1. VHf₂TaSi₄ in Pmmm: r2SCAN first-shell V bond distance (max.) 2.530 Å